Computed values

r²SCAN predicts that Zr4Co2In4Sn (P2/m) has a Co–Co nearest-neighbor distance of 2.61 angstrom, a Zr–Co nearest-neighbor distance of 2.66 angstrom, a Co–In nearest-neighbor distance of 2.78 angstrom and an In–Sn nearest-neighbor distance of 2.99 angstrom.
r²SCAN gives La3CuSn2 (Pnma) a Cu–Sn nearest-neighbor distance of 2.73 angstrom, a La–Cu nearest-neighbor distance of 3.16 angstrom and a La–Sn nearest-neighbor distance of 3.30 angstrom.
r²SCAN predicts that La3Ag4Au4 (Immm) has an Ag–Au nearest-neighbor distance of 2.70 angstrom and a La–Au nearest-neighbor distance of 3.20 angstrom.
r²SCAN gives La4Si3 (I-43d) a La–Si nearest-neighbor distance of 3.07 angstrom.
r²SCAN gives Mg5AgZn4 (P4/mmm) a Mg–Zn nearest-neighbor distance of 2.82 angstrom and a Mg–Ag nearest-neighbor distance of 2.85 angstrom.
r²SCAN gives TbIr2Ge2 (P4/nmm) an Ir–Ge nearest-neighbor distance of 2.40 angstrom and a Tb–Ir nearest-neighbor distance of 3.20 angstrom.
r²SCAN predicts that Ca3AgZn3 (C2/m) has a Zn–Zn nearest-neighbor distance of 2.55 angstrom, an Ag–Zn nearest-neighbor distance of 2.62 angstrom and a Ca–Zn nearest-neighbor distance of 3.13 angstrom.
r²SCAN gives Mg2AlSi (P2_1/m) an Al–Si nearest-neighbor distance of 2.58 angstrom and a Mg–Si nearest-neighbor distance of 2.75 angstrom.
r²SCAN predicts that Mn4CoRu (Cmmm) has a Mn–Co nearest-neighbor distance of 2.56 angstrom and a Mn–Ru nearest-neighbor distance of 2.58 angstrom.
r²SCAN+rVV10 gives Bi4(P2Se6)3 (P-1) a P–Se nearest-neighbor distance of 2.16 angstrom and a Bi–Se nearest-neighbor distance of 2.77 angstrom.
r²SCAN gives Zr2MoGa2 (P4/mbm) a Ga–Ga nearest-neighbor distance of 2.49 angstrom, a Zr–Ga nearest-neighbor distance of 2.68 angstrom and a Mo–Ga nearest-neighbor distance of 2.75 angstrom.
r²SCAN predicts that Fe3Co (I4/mmm) has a Fe–Co nearest-neighbor distance of 2.45 angstrom and a Fe–Fe nearest-neighbor distance of 2.45 angstrom.
r²SCAN+rVV10 predicts that Sn2PoS6 (P-31m) has a Sn–S nearest-neighbor distance of 2.58 angstrom and a Po–S nearest-neighbor distance of 2.73 angstrom.
r²SCAN predicts that MnRh6SiAs3 (P-6m2) has a Rh–As nearest-neighbor distance of 2.40 angstrom, a Rh–Si nearest-neighbor distance of 2.47 angstrom and a Mn–As nearest-neighbor distance of 2.94 angstrom.
r²SCAN+rVV10 gives Ba3In2Te6 (C2/c) an In–Te nearest-neighbor distance of 2.74 angstrom and a Ba–Te nearest-neighbor distance of 3.48 angstrom.
r²SCAN predicts that LaPdCuSn2 (P4/nmm) has a Cu–Sn nearest-neighbor distance of 2.62 angstrom, a Pd–Sn nearest-neighbor distance of 2.64 angstrom and a La–Cu nearest-neighbor distance of 3.42 angstrom.
r²SCAN predicts that Pd6SnSb (P4/mmm) has a Pd–Pd nearest-neighbor distance of 2.82 angstrom, a Pd–Sn nearest-neighbor distance of 2.83 angstrom and a Pd–Sb nearest-neighbor distance of 2.84 angstrom.
r²SCAN predicts that Fe6Pd12Au (R-3) has a Fe–Pd nearest-neighbor distance of 2.62 angstrom and a Pd–Au nearest-neighbor distance of 2.80 angstrom.
r²SCAN predicts that Na4Al3Si3O12(BH4) (P-43n) has a H–B nearest-neighbor distance of 1.22 angstrom, a Si–O nearest-neighbor distance of 1.62 angstrom, an Al–O nearest-neighbor distance of 1.74 angstrom and a Na–O nearest-neighbor distance of 2.33 angstrom.
r²SCAN+rVV10 predicts that Ba4AlBi8 (Pmm2) has an Al–Bi nearest-neighbor distance of 2.79 angstrom, a Bi–Bi nearest-neighbor distance of 3.16 angstrom and a Ba–Bi nearest-neighbor distance of 3.54 angstrom.
r²SCAN+U gives CsCr2ZrO8 (P-3m1) a Cr–O nearest-neighbor distance of 1.60 angstrom, a Zr–O nearest-neighbor distance of 2.08 angstrom and a Cs–O nearest-neighbor distance of 3.31 angstrom.
r²SCAN predicts that NiBiAs (Pmn2_1) has a Ni–As nearest-neighbor distance of 2.36 angstrom and a Ni–Bi nearest-neighbor distance of 2.65 angstrom.
r²SCAN gives PaO(AsO4) (C2/c) an As–O nearest-neighbor distance of 1.68 angstrom and a Pa–O nearest-neighbor distance of 2.09 angstrom.
r²SCAN gives La2Cu6P5 (I4/mmm) a Cu–P nearest-neighbor distance of 2.33 angstrom and a La–P nearest-neighbor distance of 3.12 angstrom.